First-principles data

According to hybrid DFT (HSE06), rhombohedral As2Te2S [R-3m] has a theoretical least direct gap of 0.95 eV and a theoretical band gap with spin-orbit coupling of 0.70 eV.
At the hybrid DFT (HSE06) level, Sr3Al2O6 [R-3m] shows a theoretical least direct gap of 4.96 eV. In the lab, Sr3Al2O6 (Pa-3) shows a band gap of 6.3 eV.
According to r2SCAN+rVV10, kawazulite (Bi2Te2Se) has a theoretical least direct gap of 0.54 eV. As measured, it has a band gap of 0.3 eV.
According to hybrid DFT (HSE06), gallium leucite (KGaSi2O6) has a theoretical least direct gap of 6.26 eV.